Computed values

Compound, Symmetry, Method, Optical absorption coefficient for vertical transitions at a wavelength of 589 nm [per μm], Ideal solar cell efficiency for a 0.5 μm thick absorber with direct absorption only [%]
Sc3Cu3Sb4, I-43d, r²SCAN shifted to the HSE06 gap, 70, 15.4
Ba2SmOsO6, Fm-3m, r²SCAN shifted to the HSE06 gap, 0.00, 6.1
type-II clathrate germanium, -, r²SCAN shifted to the HSE06 gap, 4.5, 21.7
half-Heusler NbRuSb, -, r²SCAN shifted to the HSE06 gap, 0.00, 5.3
cubic CsK2Bi, Fm-3m, r²SCAN+rVV10 shifted to the HSE06 gap, 19, 30.4
HoNiBi, F-43m, r²SCAN shifted to the HSE06 gap, 50, 2.7
cubic TaOsSb, F-43m, r²SCAN shifted to the HSE06 gap, 0.00, 6.2
cubic Rb2NaIrO6, Fm-3m, r²SCAN shifted to the HSE06 gap, 3.6, 24.6
cubic TiMnPtAl, F-43m, r²SCAN shifted to the HSE06 gap, 12, 15.9
cubic Ra2NiPuO6, Fm-3m, r²SCAN+U shifted to the HSE06 gap, 0.00, 7.8
cubic Ba2MnPuO6, Fm-3m, r²SCAN+U shifted to the HSE06 gap, 38, 17.2
cubic Ba2AgSb, Fm-3m, r²SCAN+rVV10 shifted to the HSE06 gap, 26, 10.4
GdPdBi, F-43m, r²SCAN+rVV10 shifted to the HSE06 gap, 48, 6.6
orthorhombic Cs2LiTiCl6, Immm, r²SCAN+U+rVV10 shifted to the HSE06 gap, 0.00, 1.6
cubic Ba2ScVO6, Fm-3m, r²SCAN shifted to the HSE06 gap, 0.00, 4.8
Y2MgTe4, Fd-3m, r²SCAN shifted to the HSE06 gap with spin–orbit coupling, 0.91, 10.7